Simulation summary

At the PBE level, TaNbN2 (Ama2) shows a distance from tantalum to the furthest atom in its first coordination sphere of 2.242 Å. At the r²SCAN+D3(BJ) level, HfTaSi2O8 (C2/m) (-0.75% biaxial strain in the (100) plane) shows a distance from tantalum to the furthest atom in its first coordination sphere of 2.050 Å and a strain perpendicular to the (100) plane of 0.837 %. At the r2SCAN level, Ge4Si2Ta3 (C222) shows a distance from tantalum to the furthest atom in its first coordination sphere of 2.904 Å. According to r²SCAN+D3(BJ), NbSe8TaW2 (Pmm2) ((010) in-plane biaxial strain of -1.2%) has a distance from tantalum to the furthest atom in its first coordination sphere of 2.572 Å and a strain perpendicular to the (010) plane of 0.444 %. At the PBEsol level, TaNbO5 (P2/m) (-1% biaxial strain in the (010) plane) shows a distance from tantalum to the furthest atom in its first coordination sphere of 2.046 Å and a strain perpendicular to the (010) plane of 0.327 %. According to PBE, Nb3Si4Ta3 (Amm2) ((001) in-plane biaxial strain of -1.6%) has a distance from tantalum to the furthest atom in its first coordination sphere of 2.673 Å and a strain perpendicular to the (001) plane of 1.232 %. According to PBE, K6NbO16Ta (C2) ((001) in-plane biaxial strain of -3%) has a distance from tantalum to the furthest atom in its first coordination sphere of 2.072 Å and a strain perpendicular to the (001) plane of 3.008 %. At the PBEsol level, C5Nb2Ta8 (C2/m) (+1.5% [100] uniaxial strain) shows a distance from tantalum to the furthest atom in its first coordination sphere of 2.197 Å and a mean transverse normal strain of -0.328 %. According to r2SCAN, Ta3Ti2C5 (C2/m) (+0.75% uniaxial strain along [010]) has a distance from tantalum to the furthest atom in its first coordination sphere of 2.238 Å and a mean transverse normal strain of -0.113 %. At the PBE level, TaMoPt4Si6 (Pm) (-1.6% uniaxial strain along [001]) shows a distance from tantalum to the furthest atom in its first coordination sphere of 2.978 Å and a mean transverse normal strain of 0.462 %. According to PBEsol, TaNbAsP (Cm) (-0.75% uniaxial strain along [010]) has a distance from tantalum to the furthest atom in its first coordination sphere of 2.617 Å and a mean transverse normal strain of 0.243 %. At the r²SCAN+D3(BJ) level, Mo2NbS8Ta (Pm) (-3.6% [010] uniaxial strain) shows a distance from tantalum to the furthest atom in its first coordination sphere of 2.467 Å and a mean transverse normal strain of 0.634 %. According to PBEsol, AlO4Ta (Pbcn) ((010) in-plane biaxial strain of +1%) has a distance from tantalum to the furthest atom in its first coordination sphere of 2.075 Å and a strain perpendicular to the (010) plane of -0.785 %. According to PBE, N3TaTiW (Cm) (+0.5% [010] uniaxial strain) has a distance from tantalum to the furthest atom in its first coordination sphere of 2.219 Å and a mean transverse normal strain of -0.107 %. According to PBE, orthorhombic perovskite NaO3Ta (Pnma) (+1% [001] uniaxial strain) has a distance from tantalum to the furthest atom in its first coordination sphere of 2.002 Å and a mean transverse normal strain of -0.162 %. According to PBE, O8Ta3W (Cmmm) ((001) in-plane biaxial strain of +1%) has a distance from tantalum to the furthest atom in its first coordination sphere of 2.100 Å and a strain perpendicular to the (001) plane of -0.828 %.